First-principles data

[PBEsol] Cu2InAlO4 in P-6m2, +2% uniaxial strain along [0001] (remark: doubtful): E_strained − E_unstrained = 5.199 meV/atom